Calculated properties

| formula | space group | functional | resistivity times mean free path, ρλ (along c) [10⁻¹⁶ Ω m²] |
|---|---|---|---|
| LaScAs | P4/nmm, no. 129 | r²SCAN | 38.93 |